DFT results

SrCdIn [C2/m] / AM05 (remark: doubtful: it includes the strain energy of another functional's geometry) / ΔHf: -0.41 eV atom⁻¹
Mg2Ga2Se3Te2 [P-3m1] / r2SCAN+D3(BJ) / ΔHf: -0.94 eV atom⁻¹
sodium potassium phosphide (NaK2P) [Fm-3m] / DFT-LDA / ΔHf: -0.17 eV atom⁻¹
TaPd intermetallic [P4/nmm] / DFT-LDA / ΔHf: -0.38 eV atom⁻¹
Sb4O2S2TeSe [Cm] / DFT (PBEsol) (remark: doubtful: it includes the strain energy of another functional's geometry) / ΔHf: -0.53 eV atom⁻¹
PbHg2ZnTeS3 [Pmm2] / PET-MAD-S 1.6+D3(BJ) (machine-learned potential) / ΔHf: -0.44 eV atom⁻¹
aluminum indium phosphide (AlIn3P4) [Cm] / r2SCAN meta-GGA / ΔHf: -0.44 eV atom⁻¹
Sr4CdSnP2As2 [Pm] / HSE06 hybrid DFT / ΔHf: -0.92 eV atom⁻¹
Ti4IrAg intermetallic [P4/mmm] / r2SCAN+D3(BJ)-ATM+SOC / ΔHf: -0.40 eV atom⁻¹
AlGa4N3O3 [Pmm2] / HSE06 hybrid DFT / ΔHf: -1.29 eV atom⁻¹
indium gallium selenide (In5GaSe6) [Cm] / PET-OMat-S+D3(BJ) (machine-learned potential) / ΔHf: -0.48 eV atom⁻¹
ScAlNAs [R3m] / PET-OMat-S (machine-learned potential) / ΔHf: -0.78 eV atom⁻¹
magnesium cadmium selenide (Mg3Cd2Se5) [R-3m] / SOGGA / ΔHf: -0.90 eV atom⁻¹
nickel gallium antimonide (Ni2GaSb) [P-6m2] / PET-OMat-S (machine-learned potential) / ΔHf: -0.26 eV atom⁻¹
SnCGe2 [P-4m2] / DFT (PBEsol) / ΔHf: 0.68 eV atom⁻¹
iron nickel zinc nitride (FeNi2ZnN) [P4/mmm] / OFR2 / ΔHf: -0.21 eV atom⁻¹
Hf3PtSe6Te2 [P2/m] / rVV10 / ΔHf: -0.94 eV atom⁻¹
KRbAg2ZrTe4 [P2] / DFT (PBEsol) / ΔHf: -0.73 eV atom⁻¹
Ti3Mo3C4N2 [P4mm] / DFT-LDA (remark: doubtful: it includes the strain energy of another functional's geometry) / ΔHf: -0.79 eV atom⁻¹
Ba2Sr2AsSbBr2 [P2/m] / r2SCAN+D3(BJ)-ATM / ΔHf: -1.86 eV atom⁻¹
Co7Ag intermetallic [Fm-3m] / r2SCAN+rVV10 / ΔHf: 0.21 eV atom⁻¹
Cs4Au2PBi [Amm2] / rMS-RPBEl / ΔHf: -0.42 eV atom⁻¹
Hf3C2 [P-3m1] / HSE06 hybrid DFT / ΔHf: -0.87 eV atom⁻¹
lithium sodium molybdenum sulfide (LiNaMoS4) [I-4] / r2SCAN meta-GGA / ΔHf: -0.94 eV atom⁻¹
Cd2MgS2Te [Imm2] / TPSS / ΔHf: -0.76 eV atom⁻¹
Ta2VMo3 intermetallic [P4/mmm] / HSE06 hybrid DFT (remark: doubtful: it includes the strain energy of another functional's geometry) / ΔHf: -0.16 eV atom⁻¹
RhPtAl2 intermetallic [Pmmm] / DFT (PBEsol) / ΔHf: -1.01 eV atom⁻¹
zirconium aluminum oxide (Zr2AlO) [P6_3/mmc] / r2SCAN meta-GGA / ΔHf: -1.55 eV atom⁻¹
SrHfAu2 [P4/mmm] / r2SCAN meta-GGA / ΔHf: -0.57 eV atom⁻¹
Ag3WO3F3 [R3] / DFT (PBEsol) / ΔHf: -1.42 eV atom⁻¹
BaBiBS4 [C2/m] / r2SCAN+D3(BJ) (remark: doubtful: it includes the strain energy of another functional's geometry) / ΔHf: -1.19 eV atom⁻¹
La3O4Br [P4/mmm] / r2SCAN meta-GGA / ΔHf: -3.54 eV atom⁻¹